At the HSE06 at r2SCAN's lattice level, S on O's site in β-Ga2O3 (space group C2/m) (charge +2, at a 3-fold site of O, C1 symmetry) shows a S–O bond length at the defect of 1.673 Å.